Simulation summary

transition-state theory on r²SCAN+rVV10 run on Si₀.₅Ge₀.₅(100)-(2×1) with its dimer atoms each bearing one Cl, etch step (*Ge)(*Si)SiCl2 → the surface without it + SiCl2(g) (SiCl2 leaving; once the site has reacted with 1 HCl), 1.22 nm² supercell (remark: this method missed its lab check on barriers; a lower path may exist; includes the strain of a crowded layer; one random arrangement of the alloy; the products lie above the transition state; the saddle may be that of another motion) finished: log10 of the rate constant of crossing the barrier in s⁻¹ (25 °C) = -22.6, log10 of the rate constant of crossing the barrier in s⁻¹ (250 °C) = -7.0, log10 of the rate constant of crossing the barrier in s⁻¹ (600 °C) = 1.3
transition-state theory on HSE06-D3(BJ)//r²SCAN+rVV10 run on silicon (100)-(2×1) with a single hydrogen on each dimer atom, etch step (*Si)SiH3 + *Si-H → *Si-*Si + SiH4(g), where the two that stay were already bonded before the step (SiH4 leaving, with a neighbour's H; once the site has reacted with 2 H2), 1.18 nm² supercell (remark: r2SCAN+rVV10 missed its lab check on barriers; a lower path may exist) finished: log10 of the rate constant of crossing the barrier in s⁻¹ (25 °C) = -20.1, log10 of the rate constant of crossing the barrier in s⁻¹ (250 °C) = -5.7, log10 of the rate constant of crossing the barrier in s⁻¹ (600 °C) = 2.0
transition-state theory on ωB97M-V//r²SCAN+rVV10 run on amorphous SiO₂ with a surface OH concentration of 4.1 per nm², reaction O-H* + O-Zr(NEtMe)3* → (O)2Zr(NEtMe)2* + HNEtMe (later ligand exchange; following O-H* + Zr(NEtMe)4 → O-Zr(NEtMe)3* + HNEtMe; the grafted Zr is bonded to one O of the surface), 1.45 nm² supercell (remark: r2SCAN+rVV10 missed its lab check on barriers; may be largely strain; one patch of a glass that a learned potential made) finished: log10 of the rate constant of crossing the barrier in s⁻¹ (100 °C) = 10.3, log10 of the rate constant of crossing the barrier in s⁻¹ (200 °C) = 10.9, log10 of the rate constant of crossing the barrier in s⁻¹ (300 °C) = 11.3, log10 of the rate constant of crossing the barrier in s⁻¹ (400 °C) = 11.5